Calculated properties

HSE06 hybrid DFT gives Si3O6I (No. 166) a calculated smallest direct gap of 2.92 eV.